{"formula": "monoclinic KCdZnCl5", "sg": "C2/c, no. 15", "xc": "r²SCAN+rVV10", "electron band mass [m0]": 0.47}
{"formula": "Na6Pb3P4S16", "sg": "R3m", "xc": "DFT (r2SCAN)", "electron band mass [m0]": 1.70}
{"formula": "trigonal K3NaCo2Cl8", "sg": "P-3m1, no. 164", "xc": "r²SCAN+U+rVV10", "electron band mass [m0]": 26.00}
{"formula": "Cs2AgInCl6 double perovskite", "sg": "Fm-3m", "xc": "r²SCAN+rVV10", "electron band mass [m0]": 0.30}
{"formula": "rhombohedral Sr3Th3UN8", "sg": "R-3m, no. 166", "xc": "DFT (r2SCAN)", "electron band mass [m0]": 2.10}
{"formula": "Dy6TeO12", "sg": "R-3", "xc": "DFT (r2SCAN)", "electron band mass [m0]": 0.83}
{"formula": "Na5InO4", "sg": "Pmmn", "xc": "DFT (r2SCAN)", "electron band mass [m0]": 0.38}
{"formula": "monoclinic C15H18ClNO", "sg": "P21, no. 4", "xc": "r²SCAN+rVV10", "electron band mass [m0]": 5.20}
{"formula": "cubic Li5InBr8", "sg": "F-43m, no. 216", "xc": "r²SCAN+rVV10", "electron band mass [m0]": 0.32}
{"formula": "monoclinic YFeO3", "sg": "C2/m, no. 12", "xc": "r²SCAN+U", "electron band mass [m0]": 15.00}
{"formula": "TiGe2O6", "sg": "C2/c", "xc": "DFT (r2SCAN)", "electron band mass [m0]": 3.10}
{"formula": "BaAgBiSe3", "sg": "P21/m", "xc": "r²SCAN+rVV10", "electron band mass [m0]": 0.33}
{"formula": "monoclinic Na3Li3CrBr8", "sg": "C2/m, no. 12", "xc": "r²SCAN+U+rVV10", "electron band mass [m0]": 3.10}
{"formula": "rhombohedral K2TlYF6", "sg": "R3, no. 146", "xc": "DFT (r2SCAN)", "electron band mass [m0]": 1.30}
{"formula": "monoclinic BaV2TeO8", "sg": "C2/m, no. 12", "xc": "DFT (r2SCAN)", "electron band mass [m0]": 1.20}
{"formula": "monoclinic KVS2", "sg": "C2/c, no. 15", "xc": "r²SCAN+rVV10", "electron band mass [m0]": 7.20}
{"formula": "γ-FeO(OH)", "sg": "Cmc21, no. 36", "xc": "r²SCAN+U+rVV10", "electron band mass [m0]": 3.40}
{"formula": "monoclinic Cs2RbNbBr8", "sg": "P2/m, no. 10", "xc": "r²SCAN+rVV10", "electron band mass [m0]": 3.80}
{"formula": "MgMn2(PO4)2", "sg": "C2", "xc": "r²SCAN+U", "electron band mass [m0]": 0.52}
{"formula": "monoclinic CoMn5O12", "sg": "C2/m, no. 12", "xc": "r²SCAN+U+rVV10", "electron band mass [m0]": 2.60}
{"formula": "KNbBr6", "sg": "C2/c", "xc": "r²SCAN+rVV10", "electron band mass [m0]": 2.10}
{"formula": "tetragonal K2CdGeTe4", "sg": "I-42m, no. 121", "xc": "r²SCAN+rVV10", "electron band mass [m0]": 0.33}
{"formula": "triclinic C32H30Ag2N4O8", "sg": "P-1, no. 2", "xc": "r²SCAN+rVV10", "electron band mass [m0]": 1.80}
{"formula": "rhombohedral Cs4RbK3Cl8", "sg": "R-3m, no. 166", "xc": "r²SCAN+rVV10", "electron band mass [m0]": 0.44}
{"formula": "triclinic C10H24ClGaN2O2", "sg": "P-1, no. 2", "xc": "r²SCAN+rVV10", "electron band mass [m0]": 2.00}
{"formula": "monoclinic CH8GaN", "sg": "C2/c, no. 15", "xc": "r²SCAN+rVV10", "electron band mass [m0]": 0.95}
{"formula": "tetragonal K2SrU2O7", "sg": "I4/mmm, no. 139", "xc": "r²SCAN+U", "electron band mass [m0]": 4.60}
{"formula": "trigonal KBaUBr6", "sg": "P-31c, no. 163", "xc": "r²SCAN+U", "electron band mass [m0]": 13.00}
{"formula": "monoclinic Y3CmS6", "sg": "P21/m, no. 11", "xc": "DFT (r2SCAN)", "electron band mass [m0]": 0.81}
{"formula": "tetragonal Fr2KNiF6", "sg": "I4/mmm, no. 139", "xc": "r²SCAN+U", "electron band mass [m0]": 6.70}
{"formula": "orthorhombic BaGdCuTeSe2", "sg": "Cmcm, no. 63", "xc": "r²SCAN+rVV10", "electron band mass [m0]": 0.66}
{"formula": "K2MgPuSe4", "sg": "P2/m", "xc": "r²SCAN+rVV10", "electron band mass [m0]": 11.00}